Computed values

Formula	Space group	Case	Theory	Remark	Result
lonsdaleite (carbon)	P63/mmc	(10-10) slab, 10.8 Å layer with hydrogen surface passivation	PBE+D3(BJ)	-	E_vac − E_CBM 0.90 eV
Mo4S4SeTe3	P3m1	Cl substituting for S (site 3 of 4), 8.33% Cl	rVV10	doubtful	electronic density of states near the Fermi level (within about 0.4 eV) 0.163 states/eV per atom
CoCu	P-6m2	(11-20) slab, 6.2 Å thick layer	GGA-PBEsol	-	electron work function 4.23 eV
RuB2	Pmmn	(100) surface, 8.5 Å film	r2SCAN+D3(BJ)-ATM	-	electron work function 5.04 eV